Calculated properties

[r2SCAN meta-GGA] monoclinic HfO2 (P21/c), Al on Hf's site next to N on O's site, charge +2, on the O site with 3 Hf at 2.04 to 2.14 Å: mean Bader charge on 2 O atoms at 1.9 Å from the defect centre = -0.90 e, mean Bader charge on 2 O atoms at 2.4 Å from the defect centre = -1.44 e, Bader charge on a single Hf atom at 2.7 Å from the defect centre = 2.60 e, mean Bader charge on 2 O atoms at 2.8 Å from the defect centre = -1.44 e, mean Bader charge on 2 O atoms at 3.1 Å from the defect centre = -1.31 e, 2-atom average QTAIM charge for the lower-valued of 2 kinds of O site 3.4 Å from the defect centre = -1.35 e
[r2SCAN on r2SCAN+rVV10 geometries] amorphous Al2O3 with 7.2 OH per nm², surface O atom (bonded to H and 2 Al; donating an H bond to Br; 2.4 Å below the adsorbate-free surface's top heavy atom) beside reacted HBr (split into Br (with no bond to the surface) and H (on O)), coverage 0.90 per nm² (remark: one small patch, and a learned potential made the glass; the surface is metastable, as it has a lower form; other products may be lower): net Bader charge of the oxygen atom in the ground state = -1.54 e, Bader charge on core-ionised O, counting the hole's positive charge = -0.92 e
[r2SCAN on r2SCAN+rVV10 geometries] silicon (100) surface (2×1) whose dimers each carry one hydrogen atom and one OH group, with all the groups on the same side of the row, surface O atom (bonded to Si, and to Hf of the adsorbate; level with the adsorbate-free surface's top heavy atom; one of 2 alike) beside the adsorbed product of the step O-H* + O-HfCl3* → (O)2HfCl2* + HCl (earlier: HfCl4 binds at O-H and loses Cl as HCl), at a coverage of 0.85/nm² (remark: the product may have lower forms): net Bader charge of the oxygen atom in the ground state = -1.42 e, Bader charge on core-ionised O, counting the hole's positive charge = -0.84 e
[r2SCAN on r2SCAN+rVV10 geometries] clean (110) surface of molybdenum, O atom (in CO; bonded to C, and to 2 Mo of the surface) of the adsorbed product of the step CoCp(CO)2 → Co(C5H5)(CO)* + CO*, at a coverage of 0.89/nm² (remark: the product may have lower forms): net Bader charge of the oxygen atom in the ground state = -1.20 e, Bader charge on core-ionised O, counting the hole's positive charge = -0.79 e, screening electrons gained by the adsorbate with the core hole (Bader count, which overstates charge transfer) = 0.87
[r2SCAN on r2SCAN+rVV10 geometries] hydroxylated w-ZnO(0001) with a bridging OH coverage of 5.6 nm⁻², surface O atom (bonded to H and Zn, and to Ga of the adsorbate; 0.5 Å above the adsorbate-free surface's top heavy atom) beside the adsorbed product of the step O-GaEt2* + H2O → O-GaEt(OH)* + C2H6 (earlier: GaEt3 binds at O-H and loses Et as C2H6), at a coverage of 0.92/nm² (remark: the slab has an unscreened polarization field; the product may have lower forms): net Bader charge of the oxygen atom in the ground state = -1.31 e, Bader charge on core-ionised O, counting the hole's positive charge = -0.85 e
[r2SCAN on r2SCAN+rVV10 geometries] α-cristobalite SiO2 (101) with silanol number αOH = 4.9 nm⁻² (single silanols), surface O atom (bonded to H and Si, and to Ga of the adsorbate; donating an H bond to O; 0.1 Å below the adsorbate-free surface's top heavy atom) beside the adsorbed product of the step Ga-O-H* + Hf(NMe2)4 → Ga-O-Hf(NMe2)3* + HNMe2 (earlier: GaMe3 binds at O-H and loses Me as CH4, then H2O replaces the grafted group's Me with OH, releasing CH4 (twice)), at a coverage of 0.61/nm² (remark: the product may have lower forms): net Bader charge of the oxygen atom in the ground state = -1.47 e, Bader charge on core-ionised O, counting the hole's positive charge = -0.92 e
[r2SCAN on r2SCAN+rVV10 geometries] O-terminated TiN(111) (1 ML of O on the sites of the next N layer, with H on one third of the O atoms), surface O atom (bonded to 3 Ti; accepting an H bond from N; 0.1 Å below the adsorbate-free surface's top heavy atom) beside reacted HNMe2 (turned into C2H8N (with H from the slab, with no bond to the surface)), at a coverage of 1.08/nm² (remark: an idealized termination; other products may be lower): net Bader charge of the oxygen atom in the ground state = -1.27 e
[r2SCAN on r2SCAN+rVV10 geometries] hydroxylated monoclinic ZrO2(-111) surface (4.5 bridging OH/nm²), O atom (bonded to H and C, and to Zr of the surface; donating an H bond to O) of intact adsorbed EtOH, at a coverage of 0.75/nm² (remark: a bond of the surface opens): net Bader charge of the oxygen atom in the ground state = -1.27 e, Bader charge on core-ionised O, counting the hole's positive charge = -0.76 e, screening electrons gained by the adsorbate with the core hole (Bader count, which overstates charge transfer) = 0.22
[r2SCAN meta-GGA] Ta (Im-3m), O trapped at a vacancy, O next to 5 Ta: QTAIM atomic charge q(O) = -1.35 e, oxygen atomic volume V from Bader partitioning = 10.0 Å3
[r2SCAN meta-GGA] Ga1 In1 O4 Zn1 (P2/m, #10), N–Si complex (NO–SiGa), row-type Ga/Zn order, net charge +2, at the O position 1.90 Å from 2 Ga and between 1.99 and 2.34 Å from 2 Zn: Bader charge on a single O atom at 3.2 Å from the defect centre = -1.29 e, Bader charge on a single O atom at 3.4 Å from the defect centre = -1.29 e, Bader charge on a single Ga atom at 3.5 Å from the defect centre = 1.91 e, mean Bader charge on 2 O atoms at 3.5 Å from the defect centre = -1.28 e, Bader charge on a single In atom at 3.5 Å from the defect centre = 1.95 e, Bader charge on a single Zn atom at 3.5 Å from the defect centre = 1.32 e
[r2SCAN meta-GGA] MgO (Fm-3m), Ge on Mg's site, charge +2, atom: O with 1 Ge at 1.94 Å and 5 Mg at 2.14 to 2.33 Å, 1.9 Å from the defect: net Bader charge on O in the ground state = -1.55 e, shift in the QTAIM atomic charge of O from its value in the defect-free crystal = 0.12 e
[r2SCAN on r2SCAN+rVV10 geometries] gaseous 2-dimethylaminoethanol (Hdmae), O atom (bonded to H and C), isolated-molecule calculation: net Bader charge of the oxygen atom in the ground state = -1.16 e, Bader charge on core-ionised O, counting the hole's positive charge = -0.72 e
[r2SCAN meta-GGA] amorphous HfO2 film with TiN(001) top and bottom electrodes, O atom (bonded to 3 Hf at 2.07 to 2.18 Å; 4.1 Å into the amorphous HfO2 from the electrode's outer plane) in a stack (remark: one small model of the interface; the stack has a lower, rebuilt form): ground-state net Bader charge on the oxygen atom = -1.33 e, number of electrons gained by the core-ionized atom in bands within ~1 eV of EF = 0.00
[r2SCAN on r2SCAN+rVV10 geometries] bare RuAl(110), O atom (bonded to H and C, and to Ru of the surface) of intact adsorbed MeOH, coverage 1.00 per nm²: net Bader charge of the oxygen atom in the ground state = -1.17 e, Bader charge on core-ionised O, counting the hole's positive charge = -0.83 e, screening electrons gained by the adsorbate with the core hole (Bader count, which overstates charge transfer) = 0.45
[r2SCAN on r2SCAN+rVV10 geometries] clean (110)-oriented NiAl surface, O atom (bonded to C, and to 2 Al of the surface) of intact adsorbed HCHO, at a coverage of 1.08/nm²: net Bader charge of the oxygen atom in the ground state = -1.43 e, Bader charge on core-ionised O, counting the hole's positive charge = -0.89 e, screening electrons gained by the adsorbate with the core hole (Bader count, which overstates charge transfer) = 0.51
[r2SCAN on r2SCAN+rVV10 geometries] gaseous ruthenium tetroxide (RuO4), O atom (bonded to Ru; one of 4 alike), isolated-molecule calculation: net Bader charge of the oxygen atom in the ground state = -0.55 e, Bader charge on core-ionised O, counting the hole's positive charge = -0.34 e
[r2SCAN meta-GGA] A-type La2O3, H–O complex (H(i)–O(i)), charge q = -1, host site O (CN 6, d(O–La) = 2.73 Å): mean Bader charge on 2 O atoms at 1.2 Å from the defect centre = -1.38 e, mean Bader charge on 4 La atoms at 2.8 Å from the defect centre = 2.09 e, mean Bader charge on 2 La atoms at 2.9 Å from the defect centre = 2.08 e, mean Bader charge on 4 O atoms at 3.1 Å from the defect centre = -1.37 e, mean Bader charge on 2 O atoms at 3.5 Å from the defect centre = -1.34 e, Bader charge on a single O atom at 4.1 Å from the defect centre = -1.44 e
[r2SCAN on r2SCAN+rVV10 geometries] clean (10-10)-oriented GaN surface, O atom (bonded to H and C, and to Ga of the surface; donating an H bond to N) of intact adsorbed EtOH, at a coverage of 1.01/nm² (remark: at best metastable, as a reacted form is lower): net Bader charge of the oxygen atom in the ground state = -1.22 e, Bader charge on core-ionised O, counting the hole's positive charge = -0.73 e, screening electrons gained by the adsorbate with the core hole (Bader count, which overstates charge transfer) = 0.29
[r2SCAN meta-GGA] HfZrO4 (Pc), Si on Hf's site next to interstitial H, polar orthorhombic phase, Hf and Zr in alternate (001) planes, charge +1, atom: O with 1 H at 0.98 Å, 1 Si at 1.81 Å, 1 Zr at 2.58 Å and 1 Hf at 2.64 Å, 1.0 Å from the defect: net Bader charge on O in the ground state = -1.48 e, shift in the QTAIM atomic charge of O from its value in the defect-free crystal = -0.16 e
[r2SCAN on r2SCAN+rVV10 geometries] Ru(0001) slab with H adatoms in threefold fcc sites at full monolayer coverage, O atom (bonded to Ru; one of 2 alike) of intact adsorbed RuO4, at a coverage of 0.99/nm² (remark: at best metastable, as a reacted form is lower; a charge-transfer final state, so the main line may lie higher): Bader charge on core-ionised O, counting the hole's positive charge = -0.51 e, screening electrons gained by the adsorbate with the core hole (Bader count, which overstates charge transfer) = 0.91
[r2SCAN meta-GGA] cubic Y2O3 (Ia-3), Ge on Y's site, charge -1, on the Y site with 6 O at 2.28 Å, atom: O with 1 Ge at 2.01 Å and 3 Y at 2.26 to 2.33 Å, 2.0 Å from the defect: net Bader charge on O in the ground state = -1.43 e, shift in the QTAIM atomic charge of O from its value in the defect-free crystal = 0.04 e
[r2SCAN meta-GGA] rhombohedral perovskite LaAlO3, N atom occupying an O lattice site (NO), net charge -1 e: Bader charge on a single O atom at 3.6 Å from the defect centre = -1.56 e, Bader charge on a single O atom at 3.8 Å from the defect centre = -1.55 e
[r2SCAN meta-GGA] rutile SnO2 (P42/mnm, #136), Zn–vacancy complex (ZnSn–VO), net charge 0 e: Bader charge on a single O atom at 2.0 Å from the defect centre = -1.25 e, mean Bader charge on 2 O atoms at 2.2 Å from the defect centre = -1.27 e, Bader charge on a single O atom at 2.5 Å from the defect centre = -1.28 e, Bader charge on a single Sn atom at 2.7 Å from the defect centre = 2.47 e, mean Bader charge on 3 O atoms at 3.1 Å from the defect centre = -1.28 e, Bader charge on a single Sn atom at 3.2 Å from the defect centre = 2.48 e
[r2SCAN on r2SCAN+rVV10 geometries] clean (110)-oriented GaAs surface, O atom (bonded to Mo, and to Ga of the surface; one of 2 alike) of intact adsorbed MoO2Cl2, at a coverage of 0.74/nm² (remark: less sure, as electrons probably drifted into a level that the hole pulls down): Bader charge on core-ionised O, counting the hole's positive charge = -0.66 e, screening electrons gained by the adsorbate with the core hole (Bader count, which overstates charge transfer) = 0.54